free-standing (001) slab of polar orthorhombic (Pca21) ZrO2 with 6 cation layers, polar axis c, 1×2 cell, with 2 × (OH⁻ added on the positive face and H⁺ added on the negative face), doped with 2 N for O and 1 O vacancy per 53 Å² cell, dopants in the outermost cation layer at the polarization's negative face / PBEsol on r²SCAN+rVV10 geometries (remark: not checked against measurements) / E_sol (NH3 in, H2O out): 1.754 eV per N
isolated slab with 6 metal-atom layers built from bulk P42/nmc HfO2 in the (101) orientation, indexed on a 3.6 × 3.6 × 5.2 Å cell, bare, doped with 1 N for O and 1 F for O per 45 Å² cell, dopants in the second cation layer / r²SCAN+rVV10 (remark: not checked against measurements; includes the doped film's leaving its phase) / solution energy (taking up HF and NH3 and giving off H2O): 0.948 eV per N / vacuum-level offset of the doped film minus that of the undoped film (dopant-side face relative to the opposite face): -2.39 eV